First-principles data

CCSD(T)//ωB97X-D3(BJ) run on the gas-phase dissociative ionization e⁻ + WHF4 → WF4 + H⁺ + 2 e⁻ (remark: not checked against measurements) finished: thermodynamic energy threshold E_thr at 0 K = 15.86 eV
PBE0-D3(BJ)//ωB97X-D3(BJ) run on electron-capture-induced dissociation of vapor-phase In(OAc) into OAc and In⁻ (remark: not checked against measurements; an atom's spin-orbit lowering may be too small) finished: thermodynamic energy threshold E_thr at 0 K = 3.79 eV